First-principles data

crystal  symmetry  functional  result
ScMg16Al12  #217  DFT (r2SCAN)  Sc 3d orbital occupancy per atom 2.0; EF-referenced center of mass of the occupied Sc 3d partial DOS -1.83 eV; Al 3p orbital occupancy per atom 3.0; EF-referenced center of mass of the occupied Al 3p partial DOS -3.28 eV
ZrCo4Rh  #216  DFT (r2SCAN)  Zr 4d orbital occupancy per atom 3.2; EF-referenced center of mass of the occupied Zr 4d partial DOS -2.79 eV; Co 3d orbital occupancy per atom 7.7; EF-referenced center of mass of the occupied Co 3d partial DOS -2.97 eV; Rh 4d orbital occupancy per atom 8.3; EF-referenced center of mass of the occupied Rh 4d partial DOS -2.73 eV
La2MnAu3Ge4  #115  DFT (r2SCAN)  Au 5d orbital occupancy per atom 9.5; EF-referenced center of mass of the occupied Au 5d partial DOS -5.56 eV; Ge 4s orbital occupancy per atom 1.5; EF-referenced center of mass of the occupied Ge 4s partial DOS -8.80 eV; Ge 4p orbital occupancy per atom 3.0; EF-referenced center of mass of the occupied Ge 4p partial DOS -3.41 eV
Y2GaS  #63  DFT (r2SCAN)  S 3p orbital occupancy per atom 4.7; EF-referenced center of mass of the occupied S 3p partial DOS -5.14 eV
Ca2Ag6Sn  #12  DFT (r2SCAN)  Ag 4d orbital occupancy per atom 9.9; EF-referenced center of mass of the occupied Ag 4d partial DOS -5.02 eV; Sn 5s orbital occupancy per atom 1.6; EF-referenced center of mass of the occupied Sn 5s partial DOS -7.70 eV; Sn 5p orbital occupancy per atom 3.8; EF-referenced center of mass of the occupied Sn 5p partial DOS -2.65 eV
Mg14ZrZn  P-6m2  DFT (r2SCAN)  Zr 4d orbital occupancy per atom 4.0; EF-referenced center of mass of the occupied Zr 4d partial DOS -1.03 eV; Zn 3d orbital occupancy per atom 10; EF-referenced center of mass of the occupied Zn 3d partial DOS -7.38 eV
LaMn4Sn6  I-42m  DFT (r2SCAN)  Sn 5s orbital occupancy per atom 1.5; EF-referenced center of mass of the occupied Sn 5s partial DOS -7.55 eV; Sn 5p orbital occupancy per atom 2.8; EF-referenced center of mass of the occupied Sn 5p partial DOS -3.09 eV
La2MgPd  #123  DFT (r2SCAN)  La 5d orbital occupancy per atom 2.4; EF-referenced center of mass of the occupied La 5d partial DOS -1.61 eV; La 4f orbital occupancy per atom 0.2; EF-referenced center of mass of the occupied La 4f partial DOS -1.41 eV; Pd 4d orbital occupancy per atom 9.2; EF-referenced center of mass of the occupied Pd 4d partial DOS -3.18 eV
PdGeSb  #14  DFT (r2SCAN)  Sb 5s orbital occupancy per atom 1.7; EF-referenced center of mass of the occupied Sb 5s partial DOS -9.40 eV; Sb 5p orbital occupancy per atom 3.2; EF-referenced center of mass of the occupied Sb 5p partial DOS -3.17 eV
CaCrTi(PO4)3  #161  r2SCAN+U  O 2p orbital occupancy per atom 5.0; centroid of the occupied O 2p PDOS (E_VBM = 0) -3.55 eV
ScRuGa2  Fm-3m  DFT (r2SCAN)  Ga 4p orbital occupancy per atom 2.1; EF-referenced center of mass of the occupied Ga 4p partial DOS -3.28 eV
Sc2Cu3Ga  Fmmm  DFT (r2SCAN)  Sc 3d orbital occupancy per atom 1.9; EF-referenced center of mass of the occupied Sc 3d partial DOS -1.95 eV; Cu 3d orbital occupancy per atom 9.7; EF-referenced center of mass of the occupied Cu 3d partial DOS -3.16 eV; Ga 4s orbital occupancy per atom 1.3; EF-referenced center of mass of the occupied Ga 4s partial DOS -6.63 eV
Sr4FeRh2O9  #150  r2SCAN+U  Fe 3d orbital occupancy per atom 5.7; centroid of the occupied Fe 3d PDOS (E_VBM = 0) -6.02 eV; Rh 4d orbital occupancy per atom 7.1; centroid of the occupied Rh 4d PDOS (E_VBM = 0) -3.13 eV; O 2p orbital occupancy per atom 5.1; centroid of the occupied O 2p PDOS (E_VBM = 0) -3.24 eV
Sr6Ag2Al  #69  DFT (r2SCAN)  Ag 4d orbital occupancy per atom 9.9; EF-referenced center of mass of the occupied Ag 4d partial DOS -4.82 eV; Al 3p orbital occupancy per atom 3.4; EF-referenced center of mass of the occupied Al 3p partial DOS -0.93 eV
SbTeAt  P3m1  r2SCAN+rVV10  Te 5p orbital occupancy per atom 4.2; centroid of the occupied Te 5p PDOS (E_VBM = 0) -2.59 eV; At 6p orbital occupancy per atom 5.2; centroid of the occupied At 6p PDOS (E_VBM = 0) -2.30 eV
Na2Ga2Te3S  #5  r2SCAN+rVV10  Ga 4s orbital occupancy per atom 1.1; centroid of the occupied Ga 4s PDOS (E_VBM = 0) -6.93 eV; Ga 4p orbital occupancy per atom 1.9; Te 5s orbital occupancy per atom 1.7; centroid of the occupied Te 5s PDOS (E_VBM = 0) -10.43 eV; Te 5p orbital occupancy per atom 4.5
Y3Ni3Ga8  #12  DFT (r2SCAN)  Y 4d orbital occupancy per atom 2.2; EF-referenced center of mass of the occupied Y 4d partial DOS -2.80 eV; Ni 3d orbital occupancy per atom 8.9; EF-referenced center of mass of the occupied Ni 3d partial DOS -1.97 eV; Ga 4s orbital occupancy per atom 1.1; EF-referenced center of mass of the occupied Ga 4s partial DOS -6.82 eV
Ba3NiO5  #140  r2SCAN+U  Ba 5p orbital occupancy per atom 5.9; EF-referenced center of mass of the occupied Ba 5p partial DOS -11.05 eV; Ni 3d orbital occupancy per atom 7.9; EF-referenced center of mass of the occupied Ni 3d partial DOS -4.43 eV; O 2p orbital occupancy per atom 5.2; EF-referenced center of mass of the occupied O 2p partial DOS -1.85 eV
LaPt2B  #180  DFT (r2SCAN)  B 2p orbital occupancy per atom 2.5; EF-referenced center of mass of the occupied B 2p partial DOS -4.35 eV
Ca3Ga4O9  #35  DFT (r2SCAN)  Ga 4s orbital occupancy per atom 0.5; centroid of the occupied Ga 4s PDOS (E_VBM = 0) -5.31 eV; Ga 4p orbital occupancy per atom 0.8; centroid of the occupied Ga 4p PDOS (E_VBM = 0) -3.12 eV; O 2p orbital occupancy per atom 5.1; centroid of the occupied O 2p PDOS (E_VBM = 0) -1.96 eV
Mg8Rh2Ga  #12  DFT (r2SCAN)  Rh 4d orbital occupancy per atom 9.0; EF-referenced center of mass of the occupied Rh 4d partial DOS -2.22 eV; Ga 4s orbital occupancy per atom 1.7; EF-referenced center of mass of the occupied Ga 4s partial DOS -6.20 eV; Ga 4p orbital occupancy per atom 3.7; EF-referenced center of mass of the occupied Ga 4p partial DOS -2.43 eV
Tl3Ca2HgF9  P-3m1  DFT (r2SCAN)  F 2p orbital occupancy per atom 5.7; centroid of the occupied F 2p PDOS (E_VBM = 0) -1.80 eV
vanadium(III) orthophosphate  #9  r2SCAN+U  V 3d orbital occupancy per atom 3.0; centroid of the occupied V 3d PDOS (E_VBM = 0) -2.41 eV; P 3p orbital occupancy per atom 1.0; centroid of the occupied P 3p PDOS (E_VBM = 0) -6.90 eV; O 2p orbital occupancy per atom 5.0; centroid of the occupied O 2p PDOS (E_VBM = 0) -4.63 eV
CoIr3  #12  DFT (r2SCAN)  Co 3d orbital occupancy per atom 7.7; EF-referenced center of mass of the occupied Co 3d partial DOS -2.64 eV; Ir 5d orbital occupancy per atom 7.9; EF-referenced center of mass of the occupied Ir 5d partial DOS -3.85 eV